DFT results

## Na₃Cd₂SbO₆ (space group No. 12)
r2SCAN meta-GGA results
square root of the a-axis mean-square displacement of Sb at 298 K: 0.059 angstrom
r.m.s. amplitude of vibration of antimony parallel to the b axis at 298 K: 0.059 angstrom
root-mean-square displacement of antimony along the c axis at 298 K: 0.070 angstrom
square root of the a-axis mean-square displacement of O at 298 K: 0.080 angstrom
r.m.s. amplitude of vibration of oxygen parallel to the b axis at 298 K: 0.079 angstrom
root-mean-square displacement of oxygen along the c axis at 298 K: 0.084 angstrom

## Ba₂CaPd₃O₆ (space group No. 69)
r2SCAN meta-GGA results
square root of the a-axis mean-square displacement of Ba at 298 K: 0.169 angstrom
r.m.s. amplitude of vibration of barium parallel to the b axis at 298 K: 0.109 angstrom
root-mean-square displacement of barium along the c axis at 298 K: 0.128 angstrom
square root of the a-axis mean-square displacement of Ca at 298 K: 0.085 angstrom
r.m.s. amplitude of vibration of calcium parallel to the b axis at 298 K: 0.112 angstrom
root-mean-square displacement of calcium along the c axis at 298 K: 0.085 angstrom

## BiCrTeO6 (space group P-31c)
r2SCAN+U results
root-mean-square displacement of bismuth along the c axis at 298 K: 0.073 angstrom
rms displacement of Bi perpendicular to c at 298 K: 0.077 angstrom
root-mean-square displacement of chromium along the c axis at 298 K: 0.072 angstrom
rms displacement of Cr perpendicular to c at 298 K: 0.057 angstrom
root-mean-square displacement of tellurium along the c axis at 298 K: 0.064 angstrom
rms displacement of Te perpendicular to c at 298 K: 0.053 angstrom

## BaAg2O2 (space group I41/amd)
r2SCAN meta-GGA results
root-mean-square displacement of silver along the c axis at 298 K: 0.138 angstrom
rms displacement of Ag perpendicular to c at 298 K: 0.126 angstrom
root-mean-square displacement of barium along the c axis at 298 K: 0.091 angstrom
rms displacement of Ba perpendicular to c at 298 K: 0.118 angstrom
root-mean-square displacement of oxygen along the c axis at 298 K: 0.100 angstrom
rms displacement of O perpendicular to c at 298 K: 0.151 angstrom